{"compound": "vacuum-separated HfO2 (001) slab containing 4 cation planes and constructed from the non-centrosymmetric orthorhombic structure (space group Pca2_1)", "system": "P along [001], double-sided H2O adsorption (2 per face) with 1 H⁺ removed at P+ and re-adsorbed at P−, all per 26 Å² cell", "method": "r²SCAN+rVV10", "remark": "not checked against measurements", "mean M–(μ_3-O) bond distance on the face with negative bound charge [Å]": 2.09, "average Bader charge of O bonded to 3 cations at the negative polar face [e]": -1.31, "mean M–(μ_4-O) bond distance on the face with negative bound charge [Å]": 2.18, "average Bader charge of O bonded to 4 cations at the negative polar face [e]": -1.34, "avg. OH–cation bond length (OH bound to 1 cation, negative polar face) [Å]": 2.14, "avg. Bader partial charge of OH (bound to 1 cation, negative polar surface) [e]": -0.69}
{"compound": "vacuum-separated ZrO2 (001) slab containing 2 cation planes and constructed from the non-centrosymmetric orthorhombic structure (space group Pca2_1)", "system": "polar axis [001], 2 H2O added to each side of the 27 Å² surface cell, positive and negative refer to the as-cut polarization", "method": "r²SCAN+rVV10", "remark": "not checked against measurements; the film left that phase as it relaxed, and what it became depends on the search", "average bond length of 3-fold coordinated O at the positive polar surface [Å]": 2.10, "mean net Bader charge of O coordinated to 3 metal atoms at the positive polar face [e]": -1.31, "average M–(μ_2-OH) bond length at the P+ surface [Å]": 2.21, "avg. Bader partial charge of OH (bound to 2 cations, positive polar surface) [e]": -0.70}